With PBEsol, we obtain for K migration by the interstitial mechanism in wurtzite ZnO [P63mc] (path: the lowest for long-range travel within one plane, charge +1) (remark: a rival form or path lies close; not checked against measurements) a migration volume (positive if pressure raises the barrier) of 5.3 Å³, a slope of the migration barrier with tensile biaxial strain in the (001) plane of -111 meV/%, a slope of the migration barrier with tensile strain under uniaxial stress along [100] (minimum over orientations) of -31 meV/% and a slope of the migration barrier with tensile strain under uniaxial stress along [100] (maximum over orientations) of -25 meV/%.
With PBEsol, we obtain for the Mn–vacancy pair moving on the Ir sublattice in fcc iridium [#225] (path: the lowest for long-range travel) (remark: a rival form or path lies close; this method missed its lab check) a migration volume (positive if pressure raises the barrier) of 2.1 Å³, a slope of the migration barrier with tensile biaxial strain in the (111) plane (minimum over orientations) of -126 meV/%, a slope of the migration barrier with tensile biaxial strain in the (111) plane (maximum over orientations) of -53 meV/%, a slope of the migration barrier with tensile strain under uniaxial stress along [100] (minimum over orientations) of -140 meV/% and a slope of the migration barrier with tensile strain under uniaxial stress along [100] (maximum over orientations) of 37 meV/%.
With PBEsol, we obtain for the Cu–vacancy pair moving on the Co sublattice in hcp cobalt [#194] (path: the lowest for long-range travel) (remark: a rival form or path lies close; the same calculation in RPBE missed its lab check) a migration volume (positive if pressure raises the barrier) of 1.5 Å³, a slope of the migration barrier with tensile biaxial strain in the (001) plane of -51 meV/%, a slope of the migration barrier with tensile strain under uniaxial stress along [100] (minimum over orientations) of -44 meV/% and a slope of the migration barrier with tensile strain under uniaxial stress along [100] (maximum over orientations) of 44 meV/%.
With DD-r²SCAN, we obtain for interstitial vanadium diffusion in diamond-cubic germanium [#227] (path: the lowest for long-range travel, charge +1) (remark: the same calculation in r2SCAN missed its lab check) a migration volume (positive if pressure raises the barrier) of 8.5 Å³, a slope of the migration barrier with tensile biaxial strain in the (001) plane (minimum over orientations) of -52 meV/%, a slope of the migration barrier with tensile biaxial strain in the (001) plane (maximum over orientations) of -50 meV/%, a slope of the migration barrier with tensile strain under uniaxial stress along [110] (minimum over orientations) of -39 meV/% and a slope of the migration barrier with tensile strain under uniaxial stress along [110] (maximum over orientations) of -13 meV/%.
With PBEsol, we obtain for H_i migration in cubic copper [#225] (path: the lowest for long-range travel) (remark: this method missed its lab check) a migration volume (positive if pressure raises the barrier) of 1.3 Å³, a slope of the migration barrier with tensile biaxial strain in the (111) plane (minimum over orientations) of -48 meV/%, a slope of the migration barrier with tensile biaxial strain in the (111) plane (maximum over orientations) of -7 meV/% and a slope of the migration barrier with tensile strain under uniaxial stress along [100] of -2 meV/%.
Calculations on Ga_i migration in α-alumina [#167] (path: the lowest for long-range travel, charge +1) with PBEsol (remark: a rival form or path lies close; not checked against measurements) yield a migration volume (positive if pressure raises the barrier) of 0.9 Å³, a slope of the migration barrier with tensile biaxial strain in the (001) plane of -79 meV/%, a slope of the migration barrier with tensile strain under uniaxial stress along [100] (minimum over orientations) of -77 meV/% and a slope of the migration barrier with tensile strain under uniaxial stress along [100] (maximum over orientations) of 11 meV/%.
Calculations on As_i migration in wurtzite aluminum nitride (path: the lowest for long-range travel, charge -1) with PBEsol (remark: a rival form or path lies close; not checked against measurements) yield a migration volume (positive if pressure raises the barrier) of 0.9 Å³, a slope of the migration barrier with tensile biaxial strain in the (001) plane of -71 meV/%, a slope of the migration barrier with tensile strain under uniaxial stress along [100] (minimum over orientations) of -72 meV/% and a slope of the migration barrier with tensile strain under uniaxial stress along [100] (maximum over orientations) of 69 meV/%.
With r²SCAN, we obtain for Mn_i migration in diamond cubic silicon (path: the lowest for long-range travel, charge +1) (remark: this method missed its lab check) a migration volume (positive if pressure raises the barrier) of 6.7 Å³, a slope of the migration barrier with tensile biaxial strain in the (001) plane (minimum over orientations) of -68 meV/%, a slope of the migration barrier with tensile biaxial strain in the (001) plane (maximum over orientations) of -43 meV/%, a slope of the migration barrier with tensile strain under uniaxial stress along [110] (minimum over orientations) of -43 meV/% and a slope of the migration barrier with tensile strain under uniaxial stress along [110] (maximum over orientations) of -7 meV/%.